First-principles data

the reaction Pt(CH3)F5* + H* → PtF5* + CH4* on Pt(111) was studied in rev-vdW-DF2 (remark: the saddle is only one stage's, and another may be higher; DFT didn't follow the whole path), where its length of the breaking Pt-C bond in the transition state equals 2.18 Å, its C-H bond length in the transition state (forming bond) equals 1.39 Å, its ν_imag of the transition state (magnitude, slab frozen) equals 1206 cm^-1, its net charge on the adsorbate at the saddle point (Bader partitioning) equals -0.84 e and its ZPE correction to Ea,fwd equals -0.07 eV.